Simulation summary

Formula, Symmetry, Case, Method, Remark, Result
As2Ga4InSb3, No. 8, "neutral antisite gallium on the arsenic sublattice (Ga_As), 30 atoms/cell", DFT (PBEsol), -, mean radial shift ⟨Δr⟩ of the defect's first neighbours (negative if inward) -0.041 angstrom; maximum displacement of a host atom from its unrelaxed position 0.153 angstrom
ClF4K5, No. 166, "neutral vacant chlorine site (Va_Cl), 40 atoms/cell", DFT (r2SCAN), -, mean radial shift ⟨Δr⟩ of the defect's first neighbours (negative if inward) -0.026 angstrom; maximum displacement of a host atom from its unrelaxed position 0.026 angstrom
As2CdSr2, No. 36, "neutral vacant strontium site (Va_Sr) (5-fold site), 30 atoms/cell", DFT (r2SCAN), -, mean radial shift ⟨Δr⟩ of the defect's first neighbours (negative if inward) 0.094 angstrom; maximum displacement of a host atom from its unrelaxed position 0.309 angstrom
CaMgPO4F, C2/c, "neutral Mg vacancy, 48-atom cell", DFT (r2SCAN), -, mean radial shift ⟨Δr⟩ of the defect's first neighbours (negative if inward) 0.122 angstrom; maximum displacement of a host atom from its unrelaxed position 0.384 angstrom
Ca2In8Rh, No. 123, "neutral antisite rhodium on the indium sublattice (Rh_In) (site 3 of 3), 33 atoms/cell", DFT (r2SCAN), -, mean radial shift ⟨Δr⟩ of the defect's first neighbours (negative if inward) -0.117 angstrom; maximum displacement of a host atom from its unrelaxed position 0.565 angstrom
Al6As5Sb, No. 25, "neutral antisite aluminum on the antimony sublattice (Al_Sb), 72 atoms/cell", DFT (r2SCAN), -, mean radial shift ⟨Δr⟩ of the defect's first neighbours (negative if inward) -0.054 angstrom; maximum displacement of a host atom from its unrelaxed position 0.265 angstrom
CaZn4Si3, P4/mmm, "neutral Ca vacancy, 32-atom cell", DFT (r2SCAN), -, mean radial shift ⟨Δr⟩ of the defect's first neighbours (negative if inward) -0.043 angstrom; maximum displacement of a host atom from its unrelaxed position 0.081 angstrom
CoIn2Sc3, No. 123, "neutral vacant scandium site (Va_Sc) (12-fold site), 24 atoms/cell", DFT (r2SCAN), -, mean radial shift ⟨Δr⟩ of the defect's first neighbours (negative if inward) -0.060 angstrom; maximum displacement of a host atom from its unrelaxed position 0.090 angstrom
Ag7Sn, Fm-3m, "neutral Sn-on-Ag antisite (next to 10 Ag and 2 Sn), 32-atom cell", DFT (r2SCAN), -, mean radial shift ⟨Δr⟩ of the defect's first neighbours (negative if inward) 0.047 angstrom; maximum displacement of a host atom from its unrelaxed position 0.140 angstrom
Ti5Nb3C4, Cm, "neutral C vacancy (site 3 of 3), 24-atom cell", DFT (r2SCAN), -, mean radial shift ⟨Δr⟩ of the defect's first neighbours (negative if inward) 0.035 angstrom; maximum displacement of a host atom from its unrelaxed position 0.103 angstrom
AsLiMnO5, No. 2, "neutral vacant lithium site (Va_Li), 32 atoms/cell", DFT (r2SCAN), -, mean radial shift ⟨Δr⟩ of the defect's first neighbours (negative if inward) 0.076 angstrom; maximum displacement of a host atom from its unrelaxed position 0.134 angstrom
ordered Ge1.75Si0.25C, No. 156, "neutral vacant carbon site (Va_C) (site 4 of 4), 36 atoms/cell", DFT (r2SCAN), doubtful: the result may have an error that comes from the set-up or the analysis, mean radial shift ⟨Δr⟩ of the defect's first neighbours (negative if inward) 0.249 angstrom